First-principles data

crystal, symmetry, system, functional, result
V₂RhPt, Cmmm, "neutral platinum-on-rhodium antisite, 32-atom supercell, referenced to the pure elements", PET-OMat-S (machine-learned potential), ΔE_f -0.44 eV
indium disilicate, C2/m, -, HSEsol, calculated largest spacing between adjacent energy levels near the Fermi level 4.637 eV; calculated energy gap between occupied and unoccupied states 4.637 eV